First-principles data

Formula	Space group	Theory	Result
NaNbSe2	P63/mmc	r²SCAN	conduction-band effective mass parallel to the ab plane 0.80 m_e; me* along c 0.43 m_e
RbBeInF4	P21/m	r²SCAN	electron m* (∥ b) 0.53 m_e; electron effective mass along the a axis 0.88 m_e; electron effective mass perpendicular to the ab plane 8.4 m_e
CsCeCdS3	Cmcm	r2SCAN+rVV10	electron effective mass along the a axis 10 m_e; me* along c 27 m_e
OsCl4	Cmmm	r2SCAN+rVV10	electron effective mass along the a axis 2.6 m_e; me* along c 4.0 m_e; electron m* (∥ b) 18 m_e
CaMg14CrO16	Pmmm	r2SCAN+U	electron effective mass along the a axis 1.0 m_e; me* along c 4.0 m_e; electron m* (∥ b) 15 m_e
SrV3O7	Pmmn	r2SCAN+U	electron effective mass along the a axis 5.2 m_e; me* along c 14 m_e; electron m* (∥ b) 28 m_e
CaPtH3	C2/c	r²SCAN	conduction-band effective mass at 7° from the a axis 1.0 m_e; conduction-band effective mass normal to that direction 0.35 m_e
C10H22O4	P21/c	r2SCAN+rVV10	electron effective mass along [101] 2.1 m_e; electron m* (∥ b) 4.2 m_e; electron effective mass along an axis tilted 9 degrees from [10−1] 7.1 m_e
C10H15AuClOP	P-1	r2SCAN+rVV10	effective mass of electrons at an angle of 5° to the crystallographic c axis 3.9 m_e; electron effective mass along an axis tilted 14 degrees from [110] 9.3 m_e; electron effective mass along an axis tilted 14 degrees from [1−10] 25 m_e
C9H13NO3	P-1	r2SCAN+rVV10	effective mass of electrons at an angle of 11° to the normal of the ab plane 1.9 m_e; conduction-band effective mass at 10° from the a axis 6.9 m_e; electron effective mass m* along a direction tilted 11° from the reciprocal axis b* 24 m_e
ordered Ba0.8Sr0.2Te	R-3m	r2SCAN+rVV10	conduction-band effective mass parallel to the ab plane 0.38 m_e; me* along c 0.40 m_e
Tl2Bi2US6	C2/m	r2SCAN+rVV10	mn* at 14° to the bc-plane normal 5.0 m_e; effective mass of electrons at an angle of 14° to the crystallographic c axis 7.5 m_e; electron m* (∥ b) 8.0 m_e
Sr2Cu2HfSe5	C2/m	r²SCAN	electron m* (∥ b) 0.23 m_e; electron effective mass along an axis tilted 12 degrees from [10−1] 0.51 m_e; electron effective mass along an axis tilted 10 degrees from [101] 3.2 m_e
Cu2HgSiSe2S2	Fmm2	r²SCAN	electron m* (∥ b) 0.13 m_e; electron effective mass along the a axis 0.19 m_e; me* along c 0.20 m_e
AgBiTe2	Pnma	r2SCAN+rVV10	electron m* (∥ b) 0.088 m_e; electron effective mass along the a axis 0.12 m_e; me* along c 0.73 m_e
Rb2UTe2Se	C2/m	r2SCAN+rVV10	conduction-band effective mass at 3° from the a axis 5.6 m_e; electron m* (∥ b) 9.8 m_e; effective mass of electrons at an angle of 3° to the normal of the ab plane 30 m_e
CdZnSeS	R3m	r²SCAN	conduction-band effective mass parallel to the ab plane 0.15 m_e; me* along c 0.16 m_e
Sr3Mn2O6	R-3c	r2SCAN+U	conduction-band effective mass parallel to the ab plane 7.2 m_e; me* along c 5.2 m_e
CsThSe2Cl	P21/m	r2SCAN+rVV10	electron m* (∥ b) 0.56 m_e; me* along c 0.91 m_e
BaLaMnO4	Pnma	r2SCAN+U	electron m* (∥ b) 7.4 m_e; me* along c 24 m_e
Na2BeBr4	Pnma	r2SCAN+rVV10	electron m* (∥ b) 0.34 m_e; me* along c 0.36 m_e; electron effective mass along the a axis 0.36 m_e
TiPN3	C2/c	r²SCAN	electron effective mass along an axis tilted 28 degrees from [101] 1.1 m_e; electron effective mass along an axis tilted 7 degrees from [10−1] 1.2 m_e; electron m* (∥ b) 1.4 m_e
NaSrI2Br	P21/m	r2SCAN+rVV10	electron m* (∥ b) 0.36 m_e; effective mass of electrons at an angle of 17° to the normal of the ab plane 0.73 m_e; conduction-band effective mass at 17° from the a axis 1.2 m_e
TlCdTeBr	P3m1	r2SCAN+rVV10	conduction-band effective mass parallel to the ab plane 0.16 m_e; me* along c 1.0 m_e
Rb3LiCo2Br8	P-3m1	r2SCAN+U+rVV10	me* along c 13 m_e
beta-BaCu4S3	-	r²SCAN	me* along c 0.20 m_e; electron effective mass along the a axis 0.44 m_e; electron m* (∥ b) 0.52 m_e
Ba2CuZnMn2F14	C2/c	r2SCAN+U	effective mass of electrons at an angle of 15° to the normal of the ab plane 9.4 m_e; electron m* (∥ b) 18 m_e
NaYbAs2O7	C2	r²SCAN	electron effective mass along an axis tilted 23 degrees from [101] 25 m_e; electron m* (∥ b) 32 m_e
γII-Li2FeSiO4	-	r2SCAN+U	me* along c 0.60 m_e; electron effective mass along the a axis 0.61 m_e; electron m* (∥ b) 0.85 m_e
SnGeS3	P21/c	r2SCAN+rVV10	effective mass of electrons at an angle of 6° to the crystallographic c axis 0.59 m_e; electron m* (∥ b) 1.4 m_e; mn* at 6° to the bc-plane normal 1.8 m_e
PuF3	P63/mmc	r²SCAN	conduction-band effective mass parallel to the ab plane 21 m_e; me* along c 17 m_e
BiMgVO5	P21/c	r²SCAN	electron m* (∥ b) 2.5 m_e; effective mass of electrons at an angle of 6° to the crystallographic c axis 7.1 m_e; mn* at 6° to the bc-plane normal 14 m_e